DFT results

HfSnPtS6 (space group P312) | DFT (LDA) (remark: doubtful) | hole mass (harmonic mean over directions) 1.056 m_e
Mg3Zn3S5Se (space group P1) | DFT-PBEsol | hole mass (harmonic mean over directions) 0.511 m_e | energy of mixing from Zn6S5Se and Mg6S5Se in the R3 structure 9.232 meV/atom
Ge2Bi3SbTe8 (space group Pm) | rev-vdW-DF2 | hole mass (harmonic mean over directions) 0.084 m_e | energy of mixing from GeBi2Te4 and GeSb2Te4 in the R-3m structure 0.524 meV/atom
Cu2HgSiS2Se2 (space group Fmm2) | DFT-PBEsol | hole mass (harmonic mean over directions) 0.409 m_e | shear modulus (Hill average) 26.92 GPa | Young's modulus (Hill average) 72.17 GPa | Poisson's ratio (Hill average) 0.341 | longitudinal speed of sound in a polycrystal 4.348 km/s
Cs5HF4 (space group I4/m) | DFT-r2SCAN (remark: doubtful) | hole mass (harmonic mean over directions) 1.763 m_e
Ag2AlGaTe4 (space group P21) | DFT-r2SCAN | hole mass (harmonic mean over directions) 0.775 m_e | energy of mixing from AgGaTe2 and AgAlTe2 in the P21/c structure 1.303 meV/atom
ScOCl (space group Pmmn), 2D sheet, layer number N = 1 | SG4 (remark: doubtful) | hole mass (harmonic mean over directions) 0.729 m_e
Tl2HSBr (space group P21/m) | N12 | hole mass (harmonic mean over directions) 0.924 m_e
Ca2HgBr6 (space group C2/m) | r2SCAN+D3(BJ) (remark: doubtful) | hole mass (harmonic mean over directions) 1.169 m_e
Mg4TeS3 (space group Cm) | LAK (remark: doubtful) | hole mass (harmonic mean over directions) 0.641 m_e
SrMg5SeS5 (space group P1) | DFT-PBEsol | hole mass (harmonic mean over directions) 0.538 m_e | energy of mixing from SrMg5Se6 and SrMg5S6 in the C2/m structure 6.155 meV/atom
In2Al3GaSe6 (space group Cm) | rev-vdW-DF2 | hole mass (harmonic mean over directions) 1.086 m_e | energy of mixing from InGa2Se3 and InAl2Se3 in the C2/m structure -8.394 meV/atom
RbGa2F7 (space group Cmmm) | DFT-PBEsol (remark: doubtful) | hole mass (harmonic mean over directions) 3.566 m_e
In2SiS3 (space group P-1), 2D sheet, number of layers: 2 | DFT (LDA) | hole mass (harmonic mean over directions) 1.181 m_e
Rb5Cl4I (space group I4/mmm) | DFT-PBEsol | hole mass (harmonic mean over directions) 0.987 m_e | shear modulus (Hill average) 7.33 GPa | Young's modulus (Hill average) 18.82 GPa | elastic constant C11 23.67 GPa | elastic constant C12 14.98 GPa
AlIn2GaSe2S2 (space group Cm) | SCAN+rVV10 | hole mass (harmonic mean over directions) 0.362 m_e
Sc2Te3 (space group P21/m) | MS1 | hole mass (harmonic mean over directions) 0.248 m_e
LiSr4B3N6 (space group Im-3m) | AK13 | hole mass (harmonic mean over directions) 0.937 m_e
LiMnCl3 (space group R-3) | DFT-PBEsol (remark: doubtful) | hole mass (harmonic mean over directions) 2.422 m_e
Cu4Sb4Se3STe4 (space group Pm) | r2SCAN+D3(BJ) (remark: doubtful) | hole mass (harmonic mean over directions) 0.479 m_e
LuScV2O8 (space group I-4) | DFT-PBEsol (remark: doubtful) | hole mass (harmonic mean over directions) 1.871 m_e
Ba4Bi2S (space group C2/m) | TASK | hole mass (harmonic mean over directions) 0.482 m_e
CoI3 (space group C2/m) | DFT (LDA) (remark: doubtful) | hole mass (harmonic mean over directions) 4.812 m_e
Ga2Si2O7 (space group C2/m) | DFT-r2SCAN (remark: doubtful) | hole mass (harmonic mean over directions) 1.598 m_e
BaHBrCl (space group Pm) | rSCAN (remark: doubtful) | hole mass (harmonic mean over directions) 1.118 m_e
W6S8TeSe3 (space group Cm) | rev-vdW-DF2 (remark: doubtful) | hole mass (harmonic mean over directions) 0.872 m_e
Y4N2STe2 (space group C2/m) | DFT (LDA) | hole mass (harmonic mean over directions) 0.344 m_e
Cs2HgClBr3 (space group Immm) | DFT (LDA) | hole mass (harmonic mean over directions) 0.633 m_e
Li3AgLu4Te8 (space group P-3m1) | DFT-r2SCAN | hole mass (harmonic mean over directions) 0.295 m_e | energy of mixing from LiLuTe2 and AgLuTe2 in the P-3m1 structure 1.103 meV/atom
In3Ga2P5 (space group C2) | DFT (LDA) | hole mass (harmonic mean over directions) 0.152 m_e
YAlNb2O8 (space group C2) | MS2 (remark: doubtful) | hole mass (harmonic mean over directions) 2.521 m_e
Ba2Lu2CuAgS6 (space group Amm2) | DFT-PBEsol | hole mass (harmonic mean over directions) 0.573 m_e | median energy of the optical transitions 5.186 eV | energy of mixing from BaLuCuS3 and BaLuAgS3 in the Cmcm structure 1.576 meV/atom